Computed values

crystal  space group  system  functional  c-axis length [Å]  crystallographic density Dx [g/cm3]  mean nearest-neighbour (NN) spacing [Å]  shortest Zn–neighbor distance in the first coordination shell [Å]  longest Zn–X distance (X = first-shell neighbor) [Å]  average transverse strain [%]
Cd3Zn2S5  R3m  -1% uniaxial strain along [11-20]  DFT-PBE  50.19  4.427  2.449  2.346  2.443  0.317